## intermetallic MgHf2Au3 in P4/mmm, tetragonal, external pressure of 5 GPa
PET-OMat-S (machine-learned potential) results
lowest optical phonon at the zone centre (negative if imaginary): 53.94 cm⁻¹

## Cd4SSeTe2 in P-42m
Stillinger-Weber (force field) results
volume: 29.9 Å³/atom

## MgNbVO2F8 in Cm, monoclinic, uniaxial ε_[100] = +3.6%, ε_⊥ = 0
DD-PBE0 results
computed band gap: 7.74 eV

## inverse spinel magnesium orthostannate in Imma, orthorhombic
r2SCAN results
lowest optical phonon at the zone centre (negative if imaginary): 122.8 cm⁻¹
mean electronic relative permittivity: 3.242
long-wavelength refractive index (mean over directions): 1.800

## AlB4N5 in I-4, +4.5% biaxial strain in the (001) plane
r2SCAN results
remark: without LO-TO splitting
highest zone-center phonon frequency: 985 cm-1

## WPt2Cu in P4/mmm, -0.75% biaxial strain in the (100) plane
PBEsol results
density of states within about 0.2 eV of the Fermi level: 0.452 states/eV per atom
mean Fermi velocity: 5.500 10⁵ m/s
energy relative to the unstrained cell: 2.253 meV/atom
mean in-plane stress, positive in tension: -3.546 GPa

## indium monosulfide in R-3m, rhombohedral, sheared by +3% between the [11-20] and [0001] axes
r²SCANh results
computed smallest direct gap: 1.802 eV
expt.: unstrained InS (β, orthorhombic): smallest direct gap 2.58 eV

## magnesium zirconium nitride (MgZrN2) in R-3m, rhombohedral
PET-OMAD-S+D3(BJ) (machine-learned potential) results
volume: 11.0 Å³/atom

## intermetallic RuPdAl2 in P4/mmm, tetragonal
r2SCAN results
density: 8.016 g/cm³
mean distance to the nearest neighbour: 2.601 Å
mean distance from Pd to its 8 nearest neighbours: 2.601 Å
mean distance from Ru to its 8 nearest neighbours: 2.601 Å

## CrAl2 in P6/mmm
MACE-MPA-0 (machine-learned potential) results
remark: without LO-TO splitting
highest zone-center phonon frequency: 429 cm-1

## Sn2PtSSe5 in P3m1, trigonal
r²SCAN+rVV10+SOC results
volume: 24.0 Å³/atom

## cotunnite hafnium oxide, (001) plane strained biaxially by -1.2%
evGW0@r²SCAN results
computed band gap: 4.95 eV
expt.: unstrained HfO2 (monoclinic, P21/c): band gap 5.7 eV